Computed values

Within PBEsol, the (10-10) Fe$_5$Sn surface (P-3m1, trigonal) (thickness t = 7.1 Å) is found to have a surface energy of 2.35 J/m2.
Within r2SCAN+D4, the (11-20) CsBiSTe surface (R3m, rhombohedral) (thickness t = 13.0 Å) is found to have an E$_{vac}$ − E$_{CBM}$ of 2.25 eV.
Within r2SCAN, the (100) TaIrZn$_2$ surface (I-4m2, tetragonal) (thickness t = 6.3 Å) is found to have a mean nearest-neighbour distance of 2.597 angstrom, a slab thickness d between the centres of the outermost atoms of 5.103 angstrom and a smallest interatomic separation of 2.555 angstrom.
Cu substituting for Au in Ba2AuZn3 (Fmmm) (1 in 4) was studied in r2SCAN+SOC, where its DOS near E$_F$ (about ±0.4 eV) equals 0.701 states/eV per atom.